r2SCAN molecular dynamics predicts that one impact of a neutral 5 eV F atom on amorphous SiO2 with 1.4 free OH groups per nm² (θ = 0° from the surface normal, impact parameter b = 0.34 Å (O, depth 0.6 Å) and 1.46 Å (Si, depth 1.2 Å), T_slab = 0 K, depth = 0 at the topmost host atom, negative above) (remark: one trajectory, not a mean; a learned potential made the glass) has a distance from the projectile to its nearest atom (at 1.3 fs) of 2.87 Å, a distance from the projectile to its nearest atom (at 10 fs) of 2.24 Å, a distance from the projectile to its nearest atom (at 18.7 fs) of 1.63 Å, a distance from the projectile to its nearest atom (at 24.5 fs) of 1.47 Å, a distance from the projectile to its nearest atom (at 41.7 fs) of 2.13 Å and a distance from the projectile to its nearest atom (at 59.7 fs) of 1.40 Å.